[DFT-r2SCAN] orthorhombic WLa2N4(001) surface (No. 70), thickness t = 6.6 Å: γ_surf = 1.02 J m⁻²
[DFT-HSE06] Ba2IrO4 (I4/mmm), (100) surface, 6.0 Å film (remark: doubtful: it includes the strain energy of another functional's geometry): γ_surf = 1.08 J m⁻²